Computed values

Compound; Space group; System; Method; ¹⁴N isotropic hyperfine coupling constant [MHz]; ¹⁴N anisotropic hyperfine constant b (A∥ = a + 2b) [MHz]; ¹⁴N NQCC [MHz]; N↑ − N↓ in the atom's Voronoi cell [electrons]
wurtzite AlN; P63mc; Ga on Al's site next to Zn on Al's site, charge +1, spin 1, about Cs symmetry, nucleus: N with 3 Al at 1.87 to 1.91 Å and 1 Zn at 1.93 Å, 3.27 Å from the atom with the most spin, mean of 2 alike; DD-PBE0 on HSE06 geometries; 2.10; 3.75; 1.77; 0.174